Computed values

compound  space group  method  result
Tl2Ra3O5Cl2  #139  r2SCAN meta-GGA  formation energy -2.01 eV per atom
BaGa2ZrCl8 (barium gallium zirconium chloride)  #10  r²SCAN+rVV10  electron mass (along b) 2.4 m_e; electron mass (along a) 3.4 m_e; electron mass (normal to the ab plane) 15 m_e
BaSeS3  Pnma  r²SCAN with spin–orbit coupling  r2SCAN gap with the coupling 1.65 eV
MnSnF6 (manganese tin fluoride)  #148  r²SCAN+U  Curie Weiss temperature -16 K